{"formula": "PbSn₂S₅", "sg": "#62", "xc": "r2SCAN+rVV10", "remark": "or more", "m*_e along the heaviest axis [m_e]": 50}
{"formula": "Sr2Ac3N3H4", "sg": "I4/mmm", "xc": "DFT-r2SCAN", "remark": "or more", "m*_e along the heaviest axis [m_e]": 50, "m_h* along the heaviest direction [m_e]": 50}
{"formula": "ordered PbZr₀.₅Ti₀.₅O₃", "sg": "#99", "xc": "DFT-r2SCAN", "remark": "or more", "m*_e along the heaviest axis [m_e]": 50}
{"formula": "CsV₄S₈", "sg": "#5", "xc": "DFT-r2SCAN", "remark": "or more", "m*_e along the heaviest axis [m_e]": 50, "m_h* along the heaviest direction [m_e]": 50}